r2SCAN meta-GGA predicts that Sr2Cu2O5 in Pbam has an energy of formation of -1.8 eV per atom. DFT (PBE) predicts that Cs2BeF4 in F-43m, No. 216 has an energy of formation of -2.9 eV per atom. DFT (PBE) gives Sc4NiSi5 in Pmmn, No. 59 an energy of formation of -0.8 eV per atom. r2SCAN meta-GGA predicts that chalcopyrite LiGaTe2 in I-42d has an energy of formation of -0.7 eV per atom. r2SCAN meta-GGA predicts that Y2Rh3Si2 in C2/m, No. 12 has an energy of formation of -1.0 eV per atom. r²SCAN+U gives SrLa3Co2O8 in Cm an energy of formation of -2.9 eV per atom. DFT (PBE) predicts that Y3Mg3MnGe2 in P-62m has an energy of formation of -0.5 eV per atom. r2SCAN meta-GGA gives NaLa(CO3)2 in Pmc2_1, No. 26 an energy of formation of -2.3 eV per atom.